According to r²SCAN, hcp Nb in No. 194 (remark: doubtful: it includes the strain energy of another functional's geometry) has an energy relative to bcc of 307.6 meV per atom.
At the PBEsol level, hexagonal close-packed Mo (remark: doubtful: it includes the strain energy of another functional's geometry) shows an energy relative to bcc of 472.0 meV per atom.